hexagonal Li₅Hf₂B₂ (P6̄m2) by PBE → mass per unit volume 4.35 g/cm³, signed distance to the hull of all other phases (positive above) 72 meV/atom, E_coh 3.97 eV atom⁻¹, density of states at the Fermi level 0.56 per eV per atom
monoclinic Ni₆MnO₈ (Cm) by r2SCAN+U → mass per unit volume 6.19 g/cm³, signed distance to the hull of all other phases (positive above) 60 meV/atom
orthorhombic Ba₂CdScTe₄I (Cmc2₁) by r2SCAN → mass per unit volume 5.46 g/cm³, signed distance to the hull of all other phases (positive above) 43 meV/atom, E_coh 3.72 eV atom⁻¹
trirutile-type LiCoFeF₆ (P4₂nm) by r2SCAN+U → mass per unit volume 3.94 g/cm³, signed distance to the hull of all other phases (positive above) -13 meV/atom
monoclinic SrMnBr₄ (P2/m) by r2SCAN+U+rVV10 → mass per unit volume 4.06 g/cm³, signed distance to the hull of all other phases (positive above) 71 meV/atom
tetragonal ScMgPd₄Si₄ (P4/mmm), non-spin-polarized by r2SCAN → mass per unit volume 6.25 g/cm³, E_coh 4.75 eV atom⁻¹, density of states at the Fermi level 0.47 per eV per atom
orthorhombic ZnVO₃ (Cmcm) by r2SCAN → mass per unit volume 3.93 g/cm³, signed distance to the hull of all other phases (positive above) 5 meV/atom, E_coh 5.17 eV atom⁻¹
rhombohedral lead metasilicate (R3̄) by r2SCAN+rVV10 → mass per unit volume 6.67 g/cm³, signed distance to the hull of all other phases (positive above) 87 meV/atom, E_coh 5.61 eV atom⁻¹ [observed: PbSiO3 (phase not stated): density = 6.49 g/cm³ (given as specific gravity)]
tetragonal LaPd₆Al (I4/mmm) by r2SCAN → mass per unit volume 10.08 g/cm³, signed distance to the hull of all other phases (positive above) 34 meV/atom, E_coh 4.72 eV atom⁻¹, density of states at the Fermi level 0.25 per eV per atom
rhombohedral TiVO₃ (R3c) by PBE → mass per unit volume 4.74 g/cm³, signed distance to the hull of all other phases (positive above) 10 meV/atom, E_coh 6.62 eV atom⁻¹
orthorhombic CaPtIn₄ (Cmcm) by r2SCAN → mass per unit volume 8.14 g/cm³, signed distance to the hull of all other phases (positive above) 7 meV/atom, E_coh 3.49 eV atom⁻¹, density of states at the Fermi level 0.30 per eV per atom
trigonal TiVS₂ (P3̄m1), non-spin-polarized by r2SCAN → mass per unit volume 4.82 g/cm³, E_coh 5.11 eV atom⁻¹, density of states at the Fermi level 0.65 per eV per atom